DFT results

Crystal  Symmetry  Functional  Second-order elastic constant C44 [GPa]  Γ-point frequency of the computational cell's topmost phonon branch [1/cm]  ν (Hill average)  Longitudinal acoustic velocity (polycrystalline average) [km s⁻¹]  Transverse sound velocity vt of the polycrystalline aggregate [km s⁻¹]  θD from elastic constants [K]
Na3TiF7  R3m, rhombohedral  r2SCAN meta-GGA  29.53  558.7  0.393  4.409  1.849  266.8